Task: estimate the r2SCAN+rVV10 result for a top Hf atom (originally bonded to 5 F and 1 O) carrying 2 Cl (the surface has 2 F fewer) on amorphous HfO2 with 6.7 F per nm² (1.19 nm² cell) (remark: a state may be metastable; one patch of a glass that a learned potential made; the surface is metastable, as it has a lower form).
Answer: net Bader charge on the Hf atom 2.75 e, Σq_Bader over the ligands -1.33 e, outward displacement of the Hf atom 0.14 Å, length of the shortest bond between Hf and a surface atom 2.01 Å and number of unbroken bonds between the Hf atom and the surface 5